Crystal; System; Functional; Remark; Result
amorphous SiO₂ surface with 4.1 OH groups per nm²; "band of the Si-O stretch of OH bonded to Si (mixed with the motion of the slab's own bonds; 4 modes per cell) at the reacting site before the step O-H* + SiMe3(NMe2) → O-SiMe2(NMe2)* + CH4, A_cell = 1.5 nm²"; PBEsol; one small patch, and a learned potential made the glass; average interatomic distance in the bonds that stretch 1.630 angstrom
bare Si(001) slab with the (2×1) reconstruction; band of the symmetric Si-Cl stretch of Cl bonded to Si (one mode per cell) at the reacting site after the step SiH2Cl2(g) → SiHCl2* + H* (at the two atoms of one dimer (bare Si and bare Ge)), A_cell = 2.4 nm²; PBEsol; the product may have lower forms; average interatomic distance in the bonds that stretch 2.056 angstrom
β-Si₃N₄(0001) with surface densities of 6.0 nm⁻² for NH₂ and 6.0 nm⁻² for NH; band of the antisymmetric Si-N stretch of NH bonded to two Si (one mode per cell) at the reacting site after the step N-H* + SiMe2(NMe2)2 → N-SiMe(NMe2)2* + CH4, A_cell = 1.5 nm²; PBEsol; the product may have lower forms; average interatomic distance in the bonds that stretch 1.737 angstrom
(0001)-oriented α-Al₂O₃ with a hydroxylated surface (5.1 terminal and 5.1 bridging OH sites/nm²); band of the O-H stretch of OH bonded to Al (7 modes per cell), A_cell = 1.4 nm²; r²SCAN+rVV10; -; "average interatomic distance in the bonds that stretch 0.957 angstrom; longitudinal Cartesian force constant between the bonded atoms 51.9 eV/Å²"
fluorinated wurtzite ZnO(10-10), with 11.9 F per nm²; "band of the antisymmetric Zn-F stretch of F bonded to two Zn (mixed with the antisymmetric Zn-O stretch of O bonded to four Zn; the lower in wavenumber of 2 such; 4 modes per cell), 1.3 nm² cell"; rev-vdW-DF2; -; average interatomic distance in the bonds that stretch 1.953 angstrom
amorphous HfO₂ surface with 6.7 OH groups per nm²; "band of the O-H stretch of OH bonded to two Hf (the highest in wavenumber of 3 such; one mode per cell), A_cell = 1.2 nm²"; r²SCAN+rVV10; one small patch, and a learned potential made the glass; "average interatomic distance in the bonds that stretch 0.958 angstrom; longitudinal Cartesian force constant between the bonded atoms 51.0 eV/Å²"
bare AlN(10-10); band of the symmetric C-H stretch of CH3 bonded to Si (2 modes per cell) at the reacting site after the step SiMe3(NMe2) → SiMe3* + NMe2*, A_cell = 0.9 nm²; rev-vdW-DF2; the product may have lower forms; average interatomic distance in the bonds that stretch 1.103 angstrom
Ge(100)-(2×1):H with one H bonded to each Ge of every dimer; band of the symmetric C-H stretch of CH3 bonded to C (3 modes per cell) at the reacting site after the step Ge-H* + Hf(NEtMe)4 → Ge-Hf(NEtMe)3* + HNEtMe, A_cell = 1.3 nm²; PBEsol; the product may have lower forms; average interatomic distance in the bonds that stretch 1.103 angstrom
hydroxylated bixbyite In₂O₃(111) slab carrying 3.4 bridge-bonded OH per nm²; band of the O-H stretch of OH bonded to two In (one mode per cell) at the reacting site before the step O-H* + HfCl4 → O-HfCl3* + HCl, A_cell = 1.8 nm²; rev-vdW-DF2; -; average interatomic distance in the bonds that stretch 0.973 angstrom
H:Si₀.₅Ge₀.₅(100)-2×1 with both atoms of every dimer singly H-terminated; "band of the Mo-Si stretch of Si bonded to two Ge, Mo and Si (mixed with the motion of the slab's own bonds; one mode per cell) at the reacting site after the step Si-H* + MoO2Cl2 → Si-MoO2Cl* + HCl, A_cell = 1.2 nm²"; r²SCAN+rVV10; "one random arrangement of the alloy; the product may have lower forms"; "average interatomic distance in the bonds that stretch 2.538 angstrom; longitudinal Cartesian force constant between the bonded atoms 7.6 eV/Å²"
clean Si0.75Ge0.25(001)-2×1; band of the antisymmetric Si-H stretch of SiH2 bonded to Si (one mode per cell) at the reacting site after the step Si2H6(g) → Si2H5* + H* (at the two atoms of one dimer (bare Si and bare Si)), A_cell = 2.4 nm²; PBEsol; the product may have lower forms; average interatomic distance in the bonds that stretch 1.502 angstrom
hydroxylated monoclinic ZrO2(-111), with 4.5 bridging OH per nm²; band of the symmetric C-H stretch of CH3 bonded to Si (3 modes per cell) at the reacting site after the step O-H* + SiMe3(NMe2) → O-SiMe3* + HNMe2, 1.3 nm² cell; rev-vdW-DF2; the product may have lower forms; average interatomic distance in the bonds that stretch 1.104 angstrom